{"formula": "C5H3BrN2O2", "sg": "P1", "case": "at 4 GPa", "xc": "rVV10", "calculated smallest direct gap [eV]": 1.854}
{"formula": "CsInCdCl6", "sg": "P312", "xc": "evGW0@r²SCAN", "calculated smallest direct gap [eV]": 6.742}
{"formula": "In5Ga3S8", "sg": "Pm", "xc": "evGW@r²SCAN", "calculated smallest direct gap [eV]": 2.566}
{"formula": "chalcopyrite MgGeP2", "xc": "HSE06", "calculated smallest direct gap [eV]": 2.125, "measured": "MgGeP2 (sphalerite, F-43m): band gap = 2.0 eV"}
{"formula": "CBr3F", "sg": "Pnma", "case": "at 6 GPa", "xc": "rVV10", "calculated smallest direct gap [eV]": 2.950}
{"formula": "Rb2ZnSnTe4", "sg": "I-42m", "case": "-1.5% uniaxial strain along [001], other dimensions held", "xc": "HSE06", "calculated smallest direct gap [eV]": 1.923, "reciprocal of the direction-averaged inverse hole effective mass [m0]": 0.675, "strain energy [meV atom⁻¹]": 1.344, "σ_uniaxial (tensile > 0) [GPa]": -0.745}
{"formula": "CTe2", "sg": "P42/mnm", "case": "at 2 GPa", "xc": "HSE06+D3", "calculated smallest direct gap [eV]": 1.681}
{"formula": "Li2Ba2SbBi", "sg": "P-6m2", "case": "+4.5% shear strain between [0001] and [11-20]", "xc": "r²SCAN+D3(BJ)", "calculated smallest direct gap [eV]": 1.076}
{"formula": "Sr2Cu2MgO2Se2", "sg": "I4/mmm", "case": "at 16 GPa", "xc": "HSE06", "calculated smallest direct gap [eV]": 3.198, "reciprocal of the direction-averaged inverse hole effective mass [m0]": 0.530}
{"formula": "RbRhS2", "sg": "R3m", "xc": "HSE06", "calculated smallest direct gap [eV]": 2.425, "reciprocal of the direction-averaged inverse hole effective mass [m0]": 1.253}
{"formula": "KCuBi2O2S2", "sg": "P-4m2", "xc": "HSE06+D3(BJ)", "calculated smallest direct gap [eV]": 2.111}
{"formula": "ScOI", "sg": "C2/m", "case": "-3% biaxial strain in the (100) plane", "xc": "r²SCAN+rVV10", "calculated smallest direct gap [eV]": 2.556}